scalar-relativistic r2SCAN predicts that an isolated neutral Be–Cl atom pair (lowest electronic state found, relative to the separated-atom limit) (remark: not checked against measurements) has an interaction potential at an internuclear distance of 0.7 Å of 84.01 eV, an interaction potential at an internuclear distance of 0.8 Å of 56.10 eV, an interaction potential at an internuclear distance of 0.9 Å of 36.31 eV, an interaction potential at an internuclear distance of 1 Å of 21.97 eV, an interaction potential at an internuclear distance of 1.1 Å of 12.02 eV and an interaction potential at an internuclear distance of 1.2 Å of 5.398 eV.